Simulation summary

DFT-r2SCAN gives a (11-21)-oriented surface of AlHfPt [P-62m] (slab: large) an adsorption energy of CO by r2SCAN of -2.004 eV.

DFT-r2SCAN predicts that the (114) surface of TaMn3Pt12 [P4/mmm] has an adsorption energy of CO by r2SCAN of -2.00 eV, an adsorption energy of C by r2SCAN of 1.68 eV and an adsorption energy of C less that of CO by r2SCAN of 3.68 eV.